Task: estimate the r2SCAN+rVV10 result for amorphous Al50Hf29Sc21 oxide (remark: a learned potential made the glass).
Answer: harmonic vibrational heat capacity per unit mass at 100 K 0.157 J/g·K, harmonic vibrational heat capacity per unit mass at 150 K 0.257 J/g·K, harmonic vibrational heat capacity per unit mass at 200 K 0.341 J/g·K, harmonic vibrational heat capacity per unit mass at 250 K 0.408 J/g·K, harmonic vibrational heat capacity per unit mass at room temperature 0.458 J/g·K and harmonic vibrational heat capacity per unit mass at 400 K 0.525 J/g·K

Task: estimate the r2SCAN+rVV10 result for amorphous Sn64In36 oxide (remark: a learned potential made the glass).
Answer: harmonic vibrational heat capacity per unit mass at 100 K 0.158 J/g·K, harmonic vibrational heat capacity per unit mass at 150 K 0.233 J/g·K, harmonic vibrational heat capacity per unit mass at 200 K 0.292 J/g·K, harmonic vibrational heat capacity per unit mass at 250 K 0.336 J/g·K, harmonic vibrational heat capacity per unit mass at room temperature 0.368 J/g·K and harmonic vibrational heat capacity per unit mass at 400 K 0.408 J/g·K

Task: estimate the DFT-r2SCAN result for non-crystalline Fe0.65P0.18Zr0.12Co0.05 (remark: a learned potential made the glass).
Answer: harmonic vibrational heat capacity per unit mass at 100 K 0.236 J/g·K, harmonic vibrational heat capacity per unit mass at 150 K 0.320 J/g·K, harmonic vibrational heat capacity per unit mass at 200 K 0.365 J/g·K, harmonic vibrational heat capacity per unit mass at 250 K 0.390 J/g·K, harmonic vibrational heat capacity per unit mass at room temperature 0.405 J/g·K and harmonic vibrational heat capacity per unit mass at 400 K 0.422 J/g·K

Task: estimate the r2SCAN+rVV10 result for Sn0.74Zn0.17Ge0.09O1.83 glass (remark: a learned potential made the glass).
Answer: harmonic vibrational heat capacity per unit mass at 100 K 0.166 J/g·K, harmonic vibrational heat capacity per unit mass at 150 K 0.247 J/g·K, harmonic vibrational heat capacity per unit mass at 200 K 0.311 J/g·K, harmonic vibrational heat capacity per unit mass at 250 K 0.359 J/g·K, harmonic vibrational heat capacity per unit mass at room temperature 0.394 J/g·K and harmonic vibrational heat capacity per unit mass at 400 K 0.440 J/g·K

Task: estimate the r2SCAN+rVV10 result for Se0.62Te0.31Ge0.07 glass (remark: a learned potential made the glass).
Answer: harmonic vibrational heat capacity per unit mass at 500 K 0.263 J/g·K and harmonic vibrational heat capacity per unit mass at 600 K 0.264 J/g·K

Q: What does r2SCAN+rVV10 give for amorphous Si70Ba20Y10 oxynitride with 16% N (remark: a learned potential made the glass)?
A: The harmonic vibrational heat capacity per unit mass at 500 K is 0.656 J/g·K and the harmonic vibrational heat capacity per unit mass at 600 K is 0.693 J/g·K.

Q: What does r2SCAN+rVV10 give for amorphous Si69Ba25Al6 oxide (remark: a learned potential made the glass)?
A: The harmonic vibrational heat capacity per unit mass at 500 K is 0.667 J/g·K and the harmonic vibrational heat capacity per unit mass at 600 K is 0.704 J/g·K.

Task: estimate the r2SCAN+rVV10 result for Se0.52Ge0.28As0.1Si0.1 glass (remark: a learned potential made the glass).
Answer: harmonic vibrational heat capacity per unit mass at 500 K 0.339 J/g·K and harmonic vibrational heat capacity per unit mass at 600 K 0.341 J/g·K